RhAu2Zn8 [C2/m]
functional: r2SCAN
interband ε_2 at 0.5 eV: 100
interband ε_2 at 0.75 eV: 59
interband ε_2 at 1 eV: 35
interband ε_2 at 1.25 eV: 25
interband ε_2 at 1.5 eV: 22
interband ε_2 at 2 eV: 15

InCa₂S₄ [P1̄, #2]
functional: r2SCAN
Bader volume averaged over Ca sites: 13.6 Å3
Bader volume averaged over In sites: 17.4 Å3
Bader volume averaged over S sites: 30.2 Å3

Zr₅Ge₂Te₂ [Cmce, #64]
functional: r2SCAN
electric field gradient (EFG) V_zz at germanium nuclei: 6.07 ×10²¹ V/m²
Ge quadrupolar asymmetry parameter η_Q: 0.25
Ge quadrupolar coupling magnitude: 28.8 MHz
highest zero-field quadrupole resonance frequency of the Ge nuclei: 4.77 MHz
electric field gradient (EFG) V_zz at tellurium nuclei: 7.38 ×10²¹ V/m²
Te quadrupolar asymmetry parameter η_Q: 0.93

GaMgAgF₆ [P3̄1c, #163]
functional: r2SCAN
energy offset between the first and second valence bands: 0.00 eV

C₈H₅CuN₂O₂ [P2₁/c, #14]
functional: r2SCAN+rVV10
electric field gradient (EFG) V_zz at copper nuclei: 10.9 ×10²¹ V/m²
Cu quadrupolar asymmetry parameter η_Q: 0.55
Cu quadrupolar coupling magnitude: 58.2 MHz
highest zero-field quadrupole resonance frequency of the Cu nuclei: 30.5 MHz

C₁₀H₁₄Cl₄N₄Zn [C2/c, #15]
functional: r2SCAN+rVV10 shifted to the HSE06 gap
refractive index n at 26° from [100] (λ = 589 nm): 1.65
refractive index at 589 nm for light polarized along b: 1.83
refractive index at 20° from [001] at a wavelength of 589 nm: 1.89

Sr2MgZn2 [C2/c]
functional: r2SCAN
compression modulus: 30 GPa

GaNaS₂ [I4̄2d, #122]
functional: r2SCAN
electron effective mass m*: 0.32 m0

Cu7Ag [Pmmm]
functional: r2SCAN
Re(ε) at 633 nm: -11
imaginary dielectric function ε_2(633 nm): 7.6

Y4CuAg2Zn [R-3m]
functional: r2SCAN
zinc 3d occupation number per atom: 9.9
occupied Zn 3d band centre relative to E_F: -7.20 eV

Na2Cu(OH)4 [Pna21]
functional: r2SCAN+U
ΔE_f: -1.29 eV per atom

AlTiFe₂ [P4/mmm, #123]
functional: r2SCAN
electronic density of states at the Fermi level N(E_F): 0.52 per eV per atom

PdGeRuO₆ [P4₂nm, #102]
functional: r2SCAN
elastic stiffness C11: 288 GPa
elastic stiffness C12: 224 GPa
elastic stiffness C13: 169 GPa
elastic stiffness C33: 539 GPa
elastic stiffness C44: 121 GPa
elastic stiffness C66: 222 GPa

Au₂PtCs₅ [Pbam, #55]
functional: r2SCAN
average Bader charge of Cs: 0.67 e
average Bader charge of Pt: -1.41 e
average Bader charge of Au: -0.97 e

Zr4In2CO [P-3m1]
functional: r2SCAN
reflectance at a wavelength of 450 nm: 52 %
reflectance at a wavelength of 550 nm: 55 %
reflectance at a wavelength of 633 nm: 51 %
reflectance at a wavelength of 650 nm: 52 %

RbHIF₇ [P1̄, #2]
functional: r2SCAN
nearest-neighbour H–F distance: 1.00 angstrom
nearest-neighbour I–F distance: 1.87 angstrom
nearest-neighbour Rb–F distance: 2.80 angstrom

V₄OF₁₁ [C2, #5]
functional: HSE06
maximum absolute site-projected moment within V spheres: 1.55 μ_B
maximum absolute site-projected moment within O spheres: 0.27 μ_B

C₁₀H₁₈O₂ [P2₁, #4]
functional: r2SCAN + SOC
SOC-induced valence-band spin splitting: 0.00 meV
conduction-band spin splitting: 0.00 meV

Co₃O₅F [Pmn2₁, #31]
functional: r2SCAN+U
nearest-neighbour Co–O distance: 1.83 angstrom
nearest-neighbour Co–F distance: 1.93 angstrom

K3Bi2(PO4)3 [C2/c]
functional: r2SCAN
Bader volume averaged over K sites: 18.3 Å3
Bader volume averaged over Bi sites: 17.7 Å3
Bader volume averaged over P sites: 2.9 Å3
Bader volume averaged over O sites: 15.5 Å3

Fe₂Ra₃O₆ [I4/mmm, #139]
functional: r2SCAN+U
effective mass of electrons in the (001) plane: 0.97 m0
electron effective mass m_e* along the c direction: 2.1 m0

Sc6CoIr5 [Cmmm]
functional: r2SCAN
Sc 3d partial density of states at the Fermi level per eV per Sc atom: 0.13
Co 3d partial density of states at the Fermi level per eV per Co atom: 0.10
Ir 5d partial density of states at the Fermi level per eV per Ir atom: 0.11

CrCo₃O₈ [C2/m, #12]
functional: r2SCAN+U+rVV10
width of the fully spin-polarized energy window below the VBM: 0.33 eV
spin splitting between the conduction band edges: 0.57 eV

AgPtBa₆ [P3̄1c, #163]
functional: r2SCAN
ΔE_f: -0.34 eV per atom